First-principles data

gas-phase protolysis PtH(CH3)(cod) + H2 → PtH2(cod) + CH4, cod: 1,5-cyclooctadiene
functional: PW6B95-D3(BJ)//ωB97X-D3(BJ)
remark: the same calculation in ωB97M-V missed its lab check on activation energies
TS enthalpy at 298 K relative to separated reactants (singlet pathway, step 2 of 2): 113.5 kJ/mol

gas-phase oxygen transfer Ir(hfac)(CO)2 + N2O → IrO(hfac)(CO)2 + N2, hfac: hexafluoroacetylacetonate
functional: ωB97M-V//ωB97X-D3(BJ)
remark: this method missed its lab check on activation energies; a far lower saddle may exist
TS enthalpy at 298 K relative to separated reactants (singlet pathway, step 2 of 2): 180.2 kJ/mol

gas-phase ligand exchange NbH3Cp2 + AlCl3 → NbH3CpCl + AlCpCl2
functional: ωB97M-V//ωB97X-D3(BJ)
remark: not checked against measurements
TS enthalpy at 298 K relative to separated reactants (singlet pathway, step 2 of 2): 52.6 kJ/mol

vapor-phase conversion of HfI4 and TiCl4 into HfClI3 and TiCl3I by exchange of ligands
functional: ωB97M-V//ωB97X-D3(BJ)
remark: not checked against measurements; a lower saddle may exist
TS enthalpy at 298 K relative to separated reactants (singlet pathway, step 2 of 2): -6.0 kJ/mol